{"compound": "amorphous-phase InGaZnO4", "system": "reaction Zn-O + NH3 → Zn-NH2 + H-O of one molecule with one Zn-O bond, at one 1.97 Å bond picked as typical, with the attacked Zn bonded to 5 O, and the leaving O to 1 Zn and 3 In at angles of 92°, 115° and 139° to the bond, at the transition state", "method": "r2SCAN+rVV10", "remark": "a learned potential made the glass; other bonds change too; the attacked bond doesn't fully break", "net Bader charge of the zinc atom under attack [e]": 1.29, "q_Bader(leaving O) [e]": -1.28, "partial charge (Bader) on the molecule's N [e]": -1.35, "Bader charge of the transferred hydrogen [e]": 0.59}